Simulation summary

Calculations on H solute at the Σ5(310)[001] STGB in bcc Mo (one solute atom per 0.78 nm²) with r²SCAN (remark: only its sign was checked against measurements) yield a Rice-Wang change in the work of separation per solute atom (negative if embrittling) (solute at its most stable site on either fracture surface) of -0.61 eV and a change in the work of separation per area (solute at its most stable site on either fracture surface) of -0.12 J/m².
Calculations on S on the Si site at the (114)[1-10] symmetric tilt grain boundary in C11b WSi2 (one solute atom per 0.82 nm²) with RPBE (remark: not checked against measurements) yield a Rice-Wang change in the work of separation per solute atom (negative if embrittling) (solute at its most stable site on either fracture surface) of -1.71 eV.
With r²SCAN, we obtain for fcc Cu Σ9 (221)[1-10] symmetrical tilt grain boundary with C impurity (one solute atom per 0.77 nm²) (remark: only its sign was checked against measurements) a Rice-Wang change in the work of separation per solute atom (negative if embrittling) (solute at its most stable site on either fracture surface) of 0.23 eV and a change in the work of separation per area (solute at its most stable site on either fracture surface) of 0.05 J/m².
Calculations on Mo at the Rh Σ11 (113) symmetric tilt GB with [1-10] tilt axis (fcc) (one solute atom per 0.84 nm²) with r²SCAN (remark: only its sign was checked against measurements) yield a Rice-Wang change in the work of separation per solute atom (negative if embrittling) (solute left where the cleavage finds it) of 0.12 eV and a change in the work of separation per area (solute left where the cleavage finds it) of 0.02 J/m².
With GGA-PBEsol, we obtain for B-doped Ir(111)/bcc Ta(110) coincidence interface (one solute atom per 0.77 nm², matched at 6:5 surface cells, rotated by 19.5°, Ta strained by 0.8% and -1.3%) (remark: the same calculation in r2SCAN missed its lab check; an idealized interface, with no sites tried inside the Ta; the conductor would break within itself first) a Rice-Wang change in the work of separation per solute atom (negative if embrittling) (solute on the Ta fracture surface) of -0.24 eV.
Calculations on F at the Mo(110)/TiN(111) coincidence interface with N-terminated TiN (one solute atom per 0.98 nm², matched at 14:13 surface cells, rotated by 0.8°, TiN strained by 0.2% and -2.7%) with r²SCAN (remark: this method missed its lab check; an idealized interface, with no sites tried inside the TiN; the fracture surfaces are metastable) yield a Rice-Wang change in the work of separation per solute atom (negative if embrittling) (solute on the Mo fracture surface) of -3.44 eV and a change in the work of separation per area (solute on the Mo fracture surface) of -0.56 J/m².
Calculations on Cl on the Al site at the coincidence interface between Al3Sc(111) and Ti-terminated TiN(111) (one solute atom per 0.87 nm², matched at 1:4 surface cells, rotated by 0°, TiN strained by -3.4% and -3.4%) with r²SCAN (remark: this method missed its lab check; an idealized interface, with no sites tried inside the TiN; the conductor would break within itself first) yield a Rice-Wang change in the work of separation per solute atom (negative if embrittling) (solute on the TiN fracture surface) of -3.53 eV and a change in the work of separation per area (solute on the TiN fracture surface) of -0.65 J/m².
Calculations on Cl at the Ir(111)/3C-SiC(111) coincidence interface with Si-terminated SiC (one solute atom per 0.77 nm², matched at 4:3 surface cells, rotated by 30°, SiC strained by 1.9% and 1.9%) with r²SCAN (remark: this method missed its lab check; an idealized interface, with no sites tried inside the SiC; the conductor would break within itself first) yield a Rice-Wang change in the work of separation per solute atom (negative if embrittling) (solute on the Ir fracture surface) of -4.28 eV and a change in the work of separation per area (solute on the Ir fracture surface) of -0.89 J/m².
With RPBE, we obtain for Cu solute at the Σ5(210)[001] STGB in fcc Al (one solute atom per 0.89 nm²) (remark: only its sign in r2SCAN was checked against measurements) a Rice-Wang change in the work of separation per solute atom (negative if embrittling) (solute at its most stable site on either fracture surface) of 0.27 eV.
With r²SCAN, we obtain for the N interstitial at the coincidence-lattice interface between Si-terminated CoSi2(111) and Ti(0001) (one solute atom per 0.86 nm², matched at 7:12 surface cells, rotated by 10.9°, Ti strained by -2.2% and -2.2%) (remark: this method missed its lab check; an idealized interface, with no sites tried inside the Ti; the partner has distorted; the fracture surfaces are metastable; the host has moments that may be an artifact; the interface was relaxed in a higher electronic state; the conductor would break within itself first) a Rice-Wang change in the work of separation per solute atom (negative if embrittling) (solute on the CoSi2 fracture surface) of 4.55 eV and a change in the work of separation per area (solute on the CoSi2 fracture surface) of 0.85 J/m².
Calculations on Hf at the coincidence interface of Cu(111) with Ru(0001) (one solute atom per 0.72 nm², matched at 13:12 surface cells, rotated by 16.1°, Ru strained by -2.7% and -2.7%) with RPBE (remark: the same calculation in r2SCAN missed its lab check; an idealized interface, with no sites tried inside the Ru; the conductor would break within itself first) yield a Rice-Wang change in the work of separation per solute atom (negative if embrittling) (solute on the Cu fracture surface) of 0.68 eV.
With GGA-PBEsol, we obtain for S segregated at the Σ7 (21-30)[0001] symmetric tilt grain boundary in hcp Ru (one solute atom per 0.61 nm²) (remark: only its sign in r2SCAN was checked against measurements; the host has moments that may be an artifact) a Rice-Wang change in the work of separation per solute atom (negative if embrittling) (solute left where the cleavage finds it) of -2.28 eV.